DFT results

RPBE at r2SCAN's lattice gives the complex formed by B at a substitutional site and As at a substitutional site in Si (charge 0, C3v symmetry) a B–Si separation averaged over 3 neighbours of the defect's boron atom (64-site supercell, single-k-point sampling) of 2.094 Å.
r2SCAN predicts that the complex formed by O substituting for C and B substituting for C in 4H-SiC in P6<sub>3</sub>mc (4H polytype, charge +1, Cs symmetry) has a ⟨d(B–Si)⟩ over 3 Si neighbors of the defect B of 1.887 Å, a ⟨d(O–Si)⟩ over 3 Si neighbors of the defect O of 1.920 Å and a total spin moment m<sub>spin</sub> of 0 μ_B.